Calculated properties

TPSS predicts that BaTiS$_{2}$O in No. 123 (remark: doubtful: it includes the strain energy of another functional's geometry) has a formation energy referenced to the Pm-3m phases of BaTiO$_{3}$ and BaTiS$_{3}$ of 50.11 meV/atom.